Computed values

OsSbS [P21/c], (001) surface, 5.8 Å film; PBEsol; vacuum work function 4.70 eV
(001) ε-FeSi surface, 11.1 Å film; r2SCAN (remark: doubtful); vacuum work function 4.59 eV
TaN, (11-20)-oriented film, about 7 Å thick, with Mo for the outermost Ta; PBE; vacuum work function 4.47 eV
(110) TaNi2 surface [I4/mmm, no. 139], 4.5 Å film; PBEsol; vacuum work function 4.25 eV
(001) KNiS2 surface [C2/c, no. 15], 5.1 Å film; AM05; vacuum work function 4.40 eV
(110) FeCoNiAl surface [P4mm, no. 99], 8.1 Å film; PBEsol; vacuum work function 4.78 eV
(100) RuS2 surface [Pnnm, no. 58], 4.5 Å film; PBEsol; vacuum work function 4.94 eV
(111) delta-TiH2 surface [Fm-3m, no. 225], 23.0 Å film; r2SCAN; vacuum work function 4.07 eV
(111) NiSi2 surface [Fm-3m, no. 225], 6.2 Å film; PBEsol; vacuum work function 4.57 eV [experiment: NiSi2 (Fm-3m): work function 5.03 eV]
Sb, (10-11) film, about 11 Å thick, with As for the outermost Sb; RPBE (remark: doubtful: a label or description may not fit the structure that was computed); vacuum work function 4.74 eV
(010) CoB surface [Pnma, no. 62], 7.6 Å film; PBEsol; vacuum work function 5.45 eV
(010) Ni2GeSi surface [Pmc21, no. 26], 5.6 Å film; LDA; vacuum work function 4.72 eV
(100) MnGaGe surface [P4/nmm, no. 129], 5.9 Å film; r2SCAN; vacuum work function 4.55 eV
(001) LiFeO2 surface [I41/amd, no. 141], 6.1 Å film; PBEsol; vacuum work function 4.53 eV
NbSnPtSe4S2, sheet; PBEsol (remark: doubtful); vacuum work function 4.76 eV
(001) Pt2Ni3Cu surface [P2/m, no. 10], 18.7 Å film; LDA; vacuum work function 5.75 eV
(110) TiTaSi4 surface [F222, no. 22], 4.2 Å film; PBE; vacuum work function 4.09 eV
WS2, P_S defect in a sheet, 1 in 24; RPBE (remark: doubtful); vacuum work function 5.55 eV
(100) Au surface [I4/mmm, no. 139], 11.9 Å film; LDA; vacuum work function 5.29 eV [experiment: Au (fcc, Fm-3m): work function 5.22 eV (single crystal, (100) face)]
Fe2SSe [P4mm, no. 99], 2D slab, 2 layers; rev-vdW-DF2 (remark: doubtful); vacuum work function 5.02 eV
TiAlN2 [P3m1], (11-20) surface, 4.7 Å film; LDA; vacuum work function 3.39 eV
W2MoSi6, (001)-oriented film, about 10 Å thick ({100} on the underlying tetragonal axes), with Nb for the outermost W; PBE; vacuum work function 4.71 eV
(10-10) MoCrC2 surface [P-3m1, no. 164], 4.9 Å film; r2SCAN (remark: doubtful); vacuum work function 4.51 eV
(100) E-phase TiNiSi surface, 12.3 Å film; PBE; vacuum work function 4.69 eV